First-principles data

r²SCAN+rVV10 run on NiSi2/Al0.67Sc0.33N/NiSi2 stack in short circuit ((0001)-oriented wurtzite film, Si-terminated (111) electrodes), 8 cation planes thick, ordered alloy with zigzag chains of the rarer cation, fluorite-type NiSi2 strained to fit the film, abrupt single-domain model, polarized from bottom to top, with one N vacancy in the outermost layer at the top interface, one per 83 Å², neutral cell, planes counted from the interface that the polarization points away from (remark: not checked against measurements) finished: layer-projected DOS at the Fermi energy, cation layer 1 = 0.0098 per eV per cation, layer-projected DOS at the Fermi energy, cation layer 2 = 0.0012 per eV per cation, layer-projected DOS at the Fermi energy, cation layer 3 = 0.00016 per eV per cation, layer-projected DOS at the Fermi energy, cation layer 4 = 6.8e-05 per eV per cation, layer-projected DOS at the Fermi energy, cation layer 5 = 0.00041 per eV per cation, layer-projected DOS at the Fermi energy, cation layer 6 = 0.0012 per eV per cation
DFT-PBEsol run on polar Pca2₁ HfO2 containing Gd on 6.25% of cation sites together with compensating O-site vacancies on 1.56% of O sites, in-plane cell vectors of the polar phase's (001) plane scaled by +1% biaxial strain, own orientation of lowest energy, one special quasi-random Hf30Gd2O63 cell (remark: not checked against measurements) finished: shortest pseudocubic lattice parameter = 5.013 Å, median of the three pseudocubic lattice parameters = 5.086 Å, longest pseudocubic lattice parameter = 5.299 Å
HSE06 ΔSCF on r²SCAN+rVV10 geometries run on H:Si0.5Ge0.5(100)-(2×1) with both atoms of every dimer singly H-terminated, Ti atom (in C6H18N3Ti; bonded to 3 N, and to Si of the surface) of the adsorbed product of the step Si-H* + Ti(NMe2)4 → Si-Ti(NMe2)3* + HNMe2, θ = 0.82 nm⁻² (remark: its lab check passed, but had no case like this; one random arrangement of the alloy; its calibration, in a metal, may not carry over; the product may have lower forms; less sure for a transition metal in a compound) finished: Ti 2p3/2 BE (vs. E_vac of the adsorbate-free surface, one-point calibration to experiment) = 460.07 eV
ωB97X-D3(BJ) run on gas-phase protolysis Ni(Me-amd)2 + HI → Ni(Me-amd)I + HMe-amd, HMe-amd: N,N'-dimethylacetamidine, Me-amd: N,N'-dimethylacetamidinate finished: entropy of reaction at 298 K and 1 bar = 65.6 J/(mol K), ΔZPE of reaction = 14.6 kJ/mol
rev-vdW-DF2 on r²SCAN+rVV10 geometries run on LaAlO3 (amorphous), one He atom (remark: not checked against measurements; a learned potential made the glass; in some cells the top is approximate, as no saddle converged) finished: median permeation barrier over 5 cells (highest point on the lowest-barrier path through the glass, relative to the free gas) = 1.21 eV
optB86b-vdW on r²SCAN geometries run on hexagonal NbN [P-6m2, #187], Pd diffusion via vacancies, Nb-site substitutional–vacancy pair, vacancy also on the Nb site (remark: not checked against measurements; activation energies built on it missed their lab check) finished: barrier to migration parallel to the (001) plane = 2.25 eV, upper bound on the migration barrier for three-dimensional diffusion = 3.20 eV, maximum saddle-point energy of the dopant-moving jumps, with the lowest dopant–vacancy pair as zero = 1.82 eV
rev-vdW-DF2 run on bond scission in Si3H8* yielding SiH3SiH2SiH2* + H* on Si-terminated Mo3Si(110) after adsorption of an additional 8.9 Si atoms nm⁻², A = 1.35 nm² (remark: this method missed its lab check on clean surfaces' barriers) finished: activation energy (Ea) relative to the adsorbed reactant state = 0.41 eV, transition-state energy relative to the separately adsorbed products = 1.32 eV, transition-state energy referenced to the vapour-phase reactant = -0.18 eV
transition-state theory on r²SCAN+rVV10 run on porous methylated silica glass (SiCOH) containing two CH3 groups per three Si (modeled by Si27C18O45H54), reaction Si-CH3 + HBr → Si-Br + CH4 of one molecule with one Si-CH3 bond, scissile bond of 1.84 Å chosen to give a low-energy transition structure, attacked Si center bearing 3 O and 1 C, departing C bearing 3 H and 1 Si, angled 111°, 111° and 111° from that bond (remark: not checked against measurements; the glass is a bond-switching model; may be several orders of magnitude too high; no tunnelling or back reaction) finished: log₁₀ of the elementary-step rate constant in s⁻¹ once the molecule has reached the bond, at 25 °C = -16.8, log10(r/s⁻¹) for the per-bond rate r at 25 °C and an equilibrium gas pressure of 1 bar = -17.7
RPBE on r²SCAN geometries run on TiSi2 [Cmcm], dissolved Ca, rich limits set by the pure elements or spontaneous vacancies, ignoring other compounds (remark: the same calculation in r2SCAN missed its lab check) finished: equilibrium Ea for Si-vacancy-assisted diffusion from the ground-state site, Ti-rich = 0.39 eV, activation energy for Si-vacancy-mediated diffusion at equilibrium under Si-rich conditions, referenced to the most stable site = 2.89 eV
DFT-r2SCAN run on zircon (ZrSiO4), Na on the Zr site finished: nearest-neighbor Na-O distance (charge state +1) = 2.13 Å, Na off-site displacement, q = +1 = 0.18 Å, nearest-neighbor Na-O distance (charge state -1) = 2.14 Å, Na off-site displacement, q = -1 = 0.21 Å, nearest-neighbor Na-O distance (charge state -2) = 2.16 Å, Na off-site displacement, q = -2 = 0.08 Å
DFT-PBEsol run on Al on 1L 1T-SnS2 (one adsorbed atom), without surface reaction (remark: the same calculation in r2SCAN+rVV10 missed its lab check; the intact adatom is only metastable) finished: energy gain on adsorption of an isolated atom, E(slab) + E(free atom) − E(adatom/slab) = 2.91 eV
DFT-HSE06 run on m-HfO2, complex of the H interstitial and Sn on the Hf site, total spin moment of 0 μB in the +1 charge state and 1 μB in the 0 charge state (remark: one charge is never the lowest (negative U); the host also self-traps holes; such energies were too low in their lab check) finished: vertical emission energy for radiative hole capture at charge state 0 = 3.10 eV, E_abs for hole photoemission to the valence band from q = +1 (vertical) = 5.59 eV
PBEsol on rescaled r²SCAN geometries run on TaP [I41md], free-standing 1.83 nm thick (100) film, 11 atomic layers (remark: not checked against measurements) finished: energy per atom relative to the bulk crystal at 0 K = 0.327 eV atom⁻¹, excess energy per unit nominal surface area at 0 K = 3.08 J m⁻²
HISS run on an O vacancy near the interface of orthorhombic Hf0.5Zr0.5O2(100) on amorphous SiO2, 1.9 Å into the amorphous SiO2 from interface 1 (remark: one site in one model; a metastable level in HSE06; the defect moves or rebonds away from this site; a nearby site is lower; a lower state of another sort isn't counted; the same calculation in HSE06 missed its lab check) finished: CTL (+2/+1) relative to the o-Hf0.5Zr0.5O2 VBM = 4.20 eV
ωB97M-V//r²SCAN+rVV10 run on FeF3(01-12) at its fivefold site, reaction FeBr* + 2 F* → Fe vacancy + FeF2Br(g) at a top Fe atom (originally bonded to 5 F), 1.33 nm² cell (remark: not checked against measurements; a state may be metastable) finished: desorption energy of the volatile etch product = 4.77 eV
BEEF-vdW on rev-vdW-DF2 geometries run on clean RuAl(110) surface, ordered monolayer of the phosphonic acid C11H26NO3P (R-PO(OH)2 → RPO3H* + ½ H2, R = 11-aminoundecyl), grafting density 3.99 molecules/nm², 1 per simulation cell (remark: this kind of calculation missed its lab check; r2SCAN+rVV10's magnetism here may be an artefact; such changes were mostly too negative) finished: overlayer-induced change in work function ΔW = -1.89 eV
HSE06 at r²SCAN's lattice run on beta-Si3N4, complex of a Si antisite on the N site and Ge on the Si site, charge +2, Cs symmetry, local vibrational mode: the 2nd highest of 3, mostly of atoms other than the defect's Si, in a phonon gap (remark: its lab check passed, but had no case like this) finished: harmonic frequency = 811 1/cm
RPBE//r²SCAN+rVV10 run on α-cristobalite SiO2(101) with 4.9 single silanols per nm², reaction O-Ni(C5H5)* + N2H4 → O-Ni(NHNH2)* + CpH (co-reactant's ligand exchange; following O-H* + NiCp2 → O-Ni(C5H5)* + CpH; the grafted Ni is bonded to one O of the surface), 1.63 nm² cell (remark: not checked against measurements) finished: E_ads before reaction (negative = bound) = -0.37 eV, ΔE_rxn from the separated reactants to the separated products = 0.73 eV, energy of reaction from isolated reactants to adsorbed products, before any product desorbs = 1.25 eV, desorption energy of the gas-phase product = -0.51 eV
DD-r²SCAN run on zinc-blende InP [F-43m], Se on P's site next to a vacancy of In, in its lowest form at each charge (remark: the spin is unsure) finished: acceptor ionization energy (0/1-) = 0.46 eV, dε(0/-1)/dP, referenced to the VBM = -38 meV/GPa, pressure coefficient of the depth of the (0/-1) charge transition level below the conduction band edge = 126 meV/GPa
rev-vdW-DF2 run on the reaction CHCCHCHCHCCH* + O* → CHCCHCHCHCC* + OH* on Rh(100) finished: length of the breaking C-H bond in the transition state = 1.37 Å, H-O bond length in the transition state (forming bond) = 1.36 Å, magnitude of the imaginary frequency at the transition state in the rigid-slab approximation = 1717 1/cm, transition-state net Bader charge of the adsorbate = -1.34 e, ΔE_ZPE‡ for the forward reaction = -0.13 eV
HISS run on As-site C near the Al2O3/In0.5Ga0.5As(001) interface with arsenic-terminated In0.5Ga0.5As, interface 1 (Al2O3 on the upper As-terminated In0.5Ga0.5As(001) face), 3.8 Å into the In0.5Ga0.5As (remark: one site in one model; shallow levels aren't counted) finished: thermodynamically stable charge state for all Fermi levels in the In0.5Ga0.5As gap = -1 e
r²SCAN+rVV10 run on Ge(111):H (1 H per top Ge), etch step (*Ge)SiF3 + HCl(g) → *GeH + SiClF3(g) (HCl breaking the last Si-Ge back bond), in-plane cell area of 1.25 nm² (remark: its k-points omit Γ, so the gap may be too wide) finished: lowest unoccupied energy level of the slab relative to vacuum after the reaction step and removal of any gaseous product = -3.20 eV
r²SCAN+rVV10 run on bare Co(0001), band of the bend of NH bonded to C and two Co (mixed with the bend of CH bonded to two C; the highest in wavenumber of 3 such; one mode per cell) at the reacting site after the step aniline → NHPh* + H* (aniline dissociates at a bond to H), 0.8 nm² cell (remark: not checked against measurements; the product may have lower forms) finished: integrated IR absorption intensity per cell, polarised along the surface normal = 0.5 km/mol
DFT-r2SCAN run on ZnSe (F-43m) with I on 6.25% of the Se sites (1.4×10²¹ cm⁻³), periodic array of neutral dopants, at the undoped r2SCAN lattice, site symmetry -43m (remark: not checked against measurements) finished: mean radius R1 of the first coordination shell of I = 2.791 Å, off-site displacement of the iodine atom = 0.00 Å, mean nearest-neighbour distance at the substitution site in the pristine host = 2.454 Å